DFT results

Within HSE06 at r²SCAN's lattice, a Si–Si defect pair (SiC–SiC) in 4H-SiC (P63mc) (4H polytype, charge 0, Cs symmetry, local vibrational mode: the highest of 5, in a phonon gap) (remark: its lab check passed, but had no case like this) is found to have a harmonic wavenumber of 690 cm-1.

Within r²SCAN+rVV10, the band of the bend of CH bonded to two C (mixed with the C-O stretch of O bonded to C and Ir; the higher in wavenumber of 2 such; 2 modes per cell) at the reacting site after the step Si-H* + Ir(acac)3 → Si-Ir(acac)2* + Hacac on H-terminated Si(100)-(2×1) (one H per dimer atom) (1.2 nm² per periodic cell) (remark: the product may have lower forms) is found to have a harmonic wavenumber (intensity-weighted mean) of 1215 cm-1 and a harmonic wavenumber with D in place of H of 955 cm-1.

The band of the torsion of OH bonded to Si (one mode per cell) at the reacting site before the step O-Hf(OMe)3* → O-HfH(OMe)2* + H2C=O (earlier: Hf(OMe)4 monomer binds at O-H and loses OMe as MeOH) on α-cristobalite SiO2(101) with 4.9 single silanols per nm² (1.6 nm² cell) was studied in PBEsol (remark: such values missed their lab check in r2SCAN+rVV10), where its harmonic wavenumber equals 766 cm-1.

Within PBEsol at r²SCAN's lattice, a vacancy–H defect pair (V_Al–H_i) in theta-Al2O3 (charge -1, Cs symmetry, local vibrational mode: the only one, mainly a stretch of O-H) is found to have a harmonic wavenumber of 3451 cm-1.

Within RPBE at r²SCAN's lattice, a Fe–Be defect pair (Fe_Ga–Be_i) in GaN (charge +1, Cs symmetry, local vibrational mode: the 3rd highest of 7, in a phonon gap) (remark: its lab check passed, but had no case like this) is found to have a harmonic wavenumber of 485 cm-1.

A gain peak (mostly the wag of NH2 bonded to Mo and N) in the infrared difference spectrum (after less before, reacting groups only, field normal to the surface, 20 cm-1 line width) of the step N2H4 → NHNH2* + H* (N2H4 dissociates at a bond to H) on Mo(110), with half a layer of O in threefold hollows (2×1) (1.1 nm² cell) was studied in r²SCAN+rVV10 (remark: such values missed their lab check in r2SCAN+rVV10; the product may have lower forms), where its harmonic wavenumber equals 1104 cm-1.

Within r2SCAN, a Mg–P defect pair (MgIn–PIn) in InP (charge 0, C1 symmetry, local vibrational mode: the 8th highest of 12 found about its light atoms, in a phonon gap) (remark: its lab check passed, but had no case like this; further local modes may be missing) is found to have a harmonic wavenumber of 208 cm-1 and a harmonic wavenumber (²⁶Mg in place of ²⁴Mg at the defect's Mg) of 207 cm-1.

The band of the antisymmetric C-H stretch of CH2 bonded to two C (mixed with the antisymmetric C-H stretch of CH3 bonded to C; one mode per cell) at the reacting site after the step N-H* + Si(nPr)(OMe)3 → N-Si(nPr)(OMe)2* + MeOH on β-Si3N4(0001) with 6.0 NH2 and 6.0 NH per nm² (1.5 nm² cell) was studied in rev-vdW-DF2 (remark: such values missed their lab check in r2SCAN+rVV10; the product may have lower forms), where its harmonic wavenumber equals 2964 cm-1.

The band of the S-H stretch of weakly hydrogen-bonded SH bonded to Ge (one mode per cell) at the reacting site before the step S-H* + SiMe3(NMe2) → S-SiMe3* + HNMe2 on Ge(100)-(2×1), with one SH and one H on each dimer, and every SH on the same side of the row (1.3 nm² cell) was studied in PBEsol, where its harmonic wavenumber equals 2477 cm-1.

Within PBEsol, the band of the bend of CH bonded to two C and Pt (mixed with the rock of CH3 bonded to Pt; the 5th highest in wavenumber of 5 such; 3 modes per cell) at the reacting site after the step Pt(MeCp)Me3 → C9H15Pt* + H* (Pt(MeCp)Me3 dissociates at a C-H bond of the ring's methyl) on p(2×2)-O on Ru(0001) at a quarter monolayer in hcp hollows (1.0 nm² per periodic cell) (remark: such values missed their lab check in r2SCAN+rVV10; the product may have lower forms) is found to have a harmonic wavenumber (intensity-weighted mean) of 784 cm-1.

Within rev-vdW-DF2, the band of the torsion of CH3 bonded to N (mixed with the skeletal bend at N bonded to two C and Hf; the 2nd highest in wavenumber of 3 such; one mode per cell) at the reacting site after the step SiMe2(NMe2)2 → SiMe2(NMe2)* + NMe2* on bare monoclinic HfO2(-111) (1.3 nm² cell) (remark: such values missed their lab check in r2SCAN+rVV10; the product may have lower forms) is found to have a harmonic wavenumber of 327 cm-1.

Within HSE06 at r²SCAN's lattice, an Al–vacancy defect pair (AlLa–VO) in A-La2O3 (charge 0, at a 4-fold site of O, C1 but nearly Cs symmetry, local vibrational mode: the 2nd highest of 2) (remark: its lab check passed, but had no case like this; may lie within the host's longitudinal optical band) is found to have a harmonic wavenumber of 574 cm-1.

Within HSE06, a N–Re defect pair (NSe–ReW) in 2H-WSe2 (P63/mmc) (2H polytype, at the measured lattice, charge 0, Cs symmetry, local vibrational mode: the 3rd highest of 4, mainly a stretch of Re-N) is found to have a harmonic wavenumber of 564 cm-1.

A N–vacancy defect pair (NO–VO) in tetragonal rutile SnO2 (charge +1, Cs but nearly C2v symmetry, local vibrational mode: the only one) was studied in HSE06 at r²SCAN's lattice (remark: its lab check passed, but had no case like this), where its harmonic wavenumber equals 842 cm-1.

The band of the antisymmetric C-H stretch of CH3 bonded to N (the lower in wavenumber of 2 such; 2 modes per cell) at the reacting site before the step O-H* + O-SiMe2(NMe2)* → (O)2SiMe2* + HNMe2 (earlier: SiMe2(NMe2)2 binds at O-H and loses NMe2 as HNMe2) on amorphous InGaZnO4 with 6.9 OH per nm² (1.2 nm² cell) was studied in PBEsol (remark: such values missed their lab check in r2SCAN+rVV10; one small patch, and a learned potential made the glass), where its harmonic wavenumber (intensity-weighted mean) equals 2962 cm-1.

Interstitial N next to interstitial N in wurtzite AlN (P63mc) (charge +2, Cs symmetry, local vibrational mode: the 3rd highest of 4, mainly a stretch of N-N) was studied in HSE06 at r²SCAN's lattice, where its harmonic wavenumber equals 1206 cm-1.